GGA-PBE run on monoclinic WTiSi₂ [Pm], ε_[100] = +1.6%, uniaxial finished: near-Fermi-level density of states (DOS, window half-width ≈ 0.4 eV) = 0.561 states/eV per atom
PW91 run on hexagonal HfZr₃N₄ [P6̄m2] finished: near-Fermi-level density of states (DOS, window half-width ≈ 0.4 eV) = 0.273 states/eV per atom
MS2 run on trigonal Nb₂W₂S₇Se [P3m1], ε_[11̄00] = -1.5%, uniaxial (remark: doubtful) finished: near-Fermi-level density of states (DOS, window half-width ≈ 0.4 eV) = 0.350 states/eV per atom
DFT-LDA run on monoclinic Ti₂Sn₂S₅Se₃ [Pm] finished: near-Fermi-level density of states (DOS, window half-width ≈ 0.4 eV) = 0.295 states/eV per atom
rev-vdW-DF2 run on tetragonal ZrTi₃Se₈ [P4̄m2], -2% (100) biaxial strain finished: near-Fermi-level density of states (DOS, window half-width ≈ 0.4 eV) = 0.446 states/eV per atom
LAK run on WSnSe4 [Pmn21] finished: near-Fermi-level density of states (DOS, window half-width ≈ 0.4 eV) = 0.351 states/eV per atom
optB88-vdW run on monoclinic Hf₃WTi₂N₆ [C2/m] finished: near-Fermi-level density of states (DOS, window half-width ≈ 0.4 eV) = 0.446 states/eV per atom
PBEsol+D3(BJ) run on orthorhombic Na₂LiTe₃ [Cmcm] finished: near-Fermi-level density of states (DOS, window half-width ≈ 0.4 eV) = 0.331 states/eV per atom
GGA-PBEsol run on VCo2NiSi2 [Pmn21], at 2 GPa finished: near-Fermi-level density of states (DOS, window half-width ≈ 0.4 eV) = 0.980 states/eV per atom
WC run on monoclinic NbTi₃O₈ [P2/m], biaxially strained by +1% in the (010) plane, cell otherwise fixed (remark: doubtful) finished: near-Fermi-level density of states (DOS, window half-width ≈ 0.4 eV) = 0.321 states/eV per atom
GGA-PBEsol run on HfTiN2 [P4/mmm] finished: near-Fermi-level density of states (DOS, window half-width ≈ 0.4 eV) = 0.371 states/eV per atom
GGA-PBE run on Ru3Rh2NiAl6 [Immm], +3% shear strain between [001] and [100] finished: near-Fermi-level density of states (DOS, window half-width ≈ 0.4 eV) = 0.249 states/eV per atom, elastic strain energy = 4.040 meV atom⁻¹, τ_shear = 3.276 GPa
rev-vdW-DF2 run on triclinic Ta₂W₂Se₇Te [P1] (remark: doubtful) finished: near-Fermi-level density of states (DOS, window half-width ≈ 0.4 eV) = 0.481 states/eV per atom
WC run on orthorhombic MnCoNi₂ [Pmmm], ε_[001] = -3%, uniaxial finished: near-Fermi-level density of states (DOS, window half-width ≈ 0.4 eV) = 1.296 states/eV per atom, largest local spin magnetic moment μ_spin = 2.850 μ_B
r2SCAN meta-GGA run on W2NbCrN4 [P3m1], +2% biaxial strain in the (0001) plane finished: near-Fermi-level density of states (DOS, window half-width ≈ 0.4 eV) = 0.501 states/eV per atom, elastic strain energy = 17.48 meV atom⁻¹, direction-averaged in-plane stress σ_ip (positive for tension) = 13.57 GPa
r2SCAN meta-GGA run on trigonal Al₄GaP₇N₁₂ [P3m1] finished: near-Fermi-level density of states (DOS, window half-width ≈ 0.4 eV) = 0.151 states/eV per atom